crystal	symmetry	system	experimental value	theory	result
Zn₂GeS₄	I4̄2m, #121	-	-	r2SCAN meta-GGA	density 3.70 g/cm³; energy above competing phases 7 meV/atom; cohesive energy 3.37 eV/atom
Fe3Si2O8	P21/c	-	density 3.967 g/cm³ (laihunite, directly measured, natural mineral)	r2SCAN meta-GGA	density 4.14 g/cm³; energy above competing phases 88 meV/atom; cohesive energy 5.73 eV/atom
tsumoite (BiTe)	-	-	density 8.16 g/cm³ (tsumoite, natural mineral, directly measured)	r2SCAN+rVV10	density 8.00 g/cm³; energy above competing phases 4 meV/atom; cohesive energy 2.75 eV/atom; states at Fermi level 0.02 per eV per atom
Ga₄In₃Sr₁₁	Fm3̄m, #225	-	-	DFT (PBEsol)	density 4.20 g/cm³; energy above competing phases -4 meV/atom; states at Fermi level 0.74 per eV per atom
Sn₂TiO₄	Pbam, #55	spin-unpolarized	-	r2SCAN+rVV10	density 5.49 g/cm³; cohesive energy 5.58 eV/atom
KSnP	P63mc	-	-	r2SCAN+rVV10	density 3.60 g/cm³; energy above competing phases -44 meV/atom; cohesive energy 3.10 eV/atom
Pt₃Ca	Pm3̄m, #221	-	-	r2SCAN meta-GGA	density 15.44 g/cm³; energy above competing phases 188 meV/atom; cohesive energy 5.40 eV/atom; states at Fermi level 1.00 per eV per atom
YPt2Si	Pnma	-	-	r2SCAN meta-GGA	density 12.07 g/cm³; energy above competing phases -3 meV/atom; cohesive energy 6.28 eV/atom; states at Fermi level 0.37 per eV per atom
InO	Pm3̄m, #221	-	-	r2SCAN meta-GGA	density 7.89 g/cm³; energy above competing phases 1088 meV/atom; cohesive energy 3.08 eV/atom; states at Fermi level 0.75 per eV per atom
CeNi	Cmcm	-	-	r2SCAN meta-GGA	density 8.05 g/cm³; energy above competing phases 123 meV/atom; cohesive energy 4.58 eV/atom; states at Fermi level 1.93 per eV per atom
Pt₅MgSi	P4/mmm, #123	-	-	r2SCAN meta-GGA	density 15.88 g/cm³; energy above competing phases 11 meV/atom; cohesive energy 5.65 eV/atom; states at Fermi level 0.60 per eV per atom
rock-salt ZnS	-	-	ZnS (sphalerite, F-43m): cohesive energy 3.17 eV per atom; ZnS (wurtzite, P63mc): density 4.102 g/cm³	r2SCAN meta-GGA	density 4.99 g/cm³; energy above competing phases 311 meV/atom; cohesive energy 2.88 eV/atom
In₂Se	P3̄m1, #164	-	In2Se (phase not stated): density 6.17 g/cm³	r2SCAN+rVV10	density 6.39 g/cm³; energy above competing phases 47 meV/atom; cohesive energy 3.04 eV/atom; states at Fermi level 0.29 per eV per atom
Al₂GaK₄Si₃O₁₂Br	Cc, #9	-	-	r2SCAN meta-GGA	density 2.58 g/cm³; energy above competing phases 7 meV/atom; cohesive energy 5.52 eV/atom
Na5InS4	P21/m	-	-	r2SCAN+rVV10	density 2.62 g/cm³; energy above competing phases -15 meV/atom; cohesive energy 3.29 eV/atom
cubic SrGeO₃	-	-	SrGeO3 (triclinic, P-1): density 4.47 g/cm³ (direct density measurement)	r2SCAN meta-GGA	density 6.29 g/cm³; energy above competing phases 84 meV/atom; cohesive energy 5.28 eV/atom
Ga₂Sc	Cmmm, #65	-	-	r2SCAN meta-GGA	density 5.78 g/cm³; energy above competing phases 50 meV/atom; cohesive energy 3.81 eV/atom; states at Fermi level 0.40 per eV per atom
Rh₃Sr₄C₅	C2/m, #12	-	-	r2SCAN meta-GGA	density 5.23 g/cm³; energy above competing phases -31 meV/atom; cohesive energy 5.38 eV/atom; states at Fermi level 0.26 per eV per atom
ScHfSb	P4/nmm	-	-	r2SCAN meta-GGA	density 8.37 g/cm³; energy above competing phases 17 meV/atom; cohesive energy 5.08 eV/atom; states at Fermi level 0.82 per eV per atom
B33 PtHf	Cmcm, #63	-	-	r2SCAN meta-GGA	density 16.63 g/cm³; energy above competing phases -139 meV/atom; cohesive energy 7.24 eV/atom; states at Fermi level 0.40 per eV per atom
PtCa	Pm3̄m, #221	-	-	r2SCAN meta-GGA	density 9.41 g/cm³; cohesive energy 4.80 eV/atom; states at Fermi level 0.239 per eV per atom
chalcopyrite SnZnP₂	I4̄2d, #122	-	density 4.527 g/cm³ (chalcopyrite, X-ray)	r2SCAN+rVV10	density 4.57 g/cm³; energy above competing phases -32 meV/atom; cohesive energy 3.33 eV/atom
Tm5Pt2Te2	Cmce	-	-	HSE06 hybrid DFT	density 10.92 g/cm³; energy above competing phases -13 meV/atom
Al₄ZrC₄	P3̄m1, #164	-	-	r2SCAN meta-GGA	density 3.86 g/cm³; energy above competing phases 18 meV/atom; cohesive energy 6.01 eV/atom; states at Fermi level 0.14 per eV per atom